First-principles data

| crystal | method | remark | energy of the surface-bond-breaking configuration relative to the lowest-energy intact configuration [eV] |
|---|---|---|---|
| a 3-atom Rh cluster on α-cristobalite SiO2(101) with 4.9 Si-CH3 per nm² | r2SCAN+rVV10 | this method missed its lab check; reactions weren't searched for, so a lower one may exist | -0.99 |
| a 6-atom W cluster on Si(111), with one CH3 on each top Si atom | r2SCAN+rVV10 | this method missed its lab check; reactions weren't searched for, so a lower one may exist | 0.13 |